Sr7Sc16TeSe32 in P-1 / HSEsol / magnetic moment: 0.00 μB per atom
TiTaNbMo₂Tc₂ in R3m, no. 160 / r2SCAN / magnetic moment: 0.00 μB per atom
BaSi7N10 in P1 / r2SCAN / magnetic moment: 0.00 μB per atom
PtSi2 in Fm-3m / PBEsol / magnetic moment: 0.00 μB per atom
Li₂ScHfN₃ in R3m, no. 160 / r²SCANh / magnetic moment: 0.00 μB per atom
rubidium tetrathiotungstate in C2/m, no. 12 / r²SCAN+rVV10 / magnetic moment: 0.00 μB per atom
CaYNiGa₃ in P-4m2, no. 115 / PBEsol / magnetic moment: 0.00 μB per atom
Ca7Mn16BeAs16 in Pm / r2SCAN / magnetic moment: 0.00 μB per atom
Zr₄Mn₅Ni₃ in Amm2, no. 38 / r2SCAN / magnetic moment: 0.62 μB per atom
filled skutterudite LaFe₄Sb₁₂ / r2SCAN / magnetic moment: 0.00 μB per atom
Ti₂TaAu₂N₂ in R-3m, no. 166 / r2SCAN / magnetic moment: 0.00 μB per atom
La₃BiO₄S₂ in P3m1, no. 156 / r²SCAN+rVV10 / magnetic moment: 0.00 μB per atom
HfCo₃ in Pm-3m, no. 221 / r2SCAN / magnetic moment: 0.70 μB per atom; vs measured: HfCo3 (C15, Fd-3m): saturation moment per atom = 0.09 μB
KSr₂YPtZn₃ in P-6m2, no. 187 / r²SCAN+rVV10 (remark: the magnetic order is undecided) / magnetic moment: 0.03 μB per atom
Ba₂Zr₃Ir₇Pt₂Al₅ in P4mm, no. 99 / r2SCAN / magnetic moment: 0.00 μB per atom
Na₃Er₄CuPd₂₄O₃₂ in R3, no. 146 / PBEsol (remark: 4f moments left out) / magnetic moment: 0.00 μB per atom
Hf4ZrN4 in I4/m / r2SCAN / magnetic moment: 0.00 μB per atom
NaPb₁₂MoS₁₄ in R-3, no. 148 / r²SCAN+rVV10 (remark: the magnetic order is undecided) / magnetic moment: 0.11 μB per atom
GaO(NH2) in Pmm2 / r²SCAN+rVV10 / magnetic moment: 0.00 μB per atom
TaW₇ in Im-3m, no. 229 / r²SCAN+rVV10 / magnetic moment: 0.00 μB per atom
Bi3Ru3O11 in Pn-3 / r2SCAN (remark: the magnetic order is undecided) / magnetic moment: 0.04 μB per atom
MgNiIr₅CdB₂ in P2/m, no. 10 / r2SCAN / magnetic moment: 0.00 μB per atom
Ti₉Hg₂B₁₆ in P-3m1, no. 164 / r2SCAN / magnetic moment: 0.00 μB per atom
Ba₇Ta₆O₂₁ in R-3m, no. 166 / r²SCAN+rVV10 / magnetic moment: 0.00 μB per atom